amorphous Al2O3 surface bearing 7.2 OH groups per nm², reaction O-H* + MoO2Cl2 → O-MoO2Cl* + HCl at a full inhibitor layer of hexanethiol (bound by HexSH + OH* → C6H13S* + H2O; 4.5 per nm²), 1.11 nm² supercell, gas pressure 10 Pa by transition-state theory on r2SCAN+rVV10 (remark: not checked against measurements; one patch of a glass that a learned potential made; the slab has a lower form; with estimated vibrations) -> log₁₀ of the net reaction rate per surface site (s⁻¹) at 250 °C, side reactions ignored -11.0, log₁₀ of the net reaction rate per surface site (s⁻¹) at 400 °C, side reactions ignored -8.6, log₁₀ of the net reaction rate per surface site (s⁻¹) at 550 °C, side reactions ignored -7.1
H-covered Co(0001) (1 ML, fcc sites), reaction BuSH → SBu* + H* (by S-H scission; BuSH = butanethiol), 0.84 nm² supercell, gas pressure 10 Pa by transition-state theory on r2SCAN+rVV10 (remark: this method missed its lab check on sticking probabilities; assumes that the H is carried off) -> log₁₀ of the net reaction rate per surface site (s⁻¹) at 150 °C, side reactions ignored -3.9, log₁₀ of the net reaction rate per surface site (s⁻¹) at 250 °C, side reactions ignored -3.3, log₁₀ of the net reaction rate per surface site (s⁻¹) at 350 °C, side reactions ignored -2.9, log₁₀ of the net reaction rate per surface site (s⁻¹) at 450 °C, side reactions ignored -2.6